DFT results

Within rev-vdW-DF2, CH3C(CH)(O)O/Ru(10-11) (remark: this method missed its lab check) is found to have a formation energy referenced to gas-phase CH4, H2O and H2 of 2.18 eV.

Mo(CH3NCH2)(N(CH3)2)3 adsorbed on Mo(110) precovered with 14.3 Si per nm² (1.75 nm² surface supercell) was studied in r2SCAN+rVV10//rev-vdW-DF2 (remark: the same calculation in rev-vdW-DF2 missed its lab check on clean surfaces; an adsorbed state may be short-lived), where its formation energy referenced to solid Mo and gas-phase CH4, NH3 and H2 equals 7.42 eV and its shift in adsorption energy vs. the clean surface (positive if weaker) equals 2.07 eV.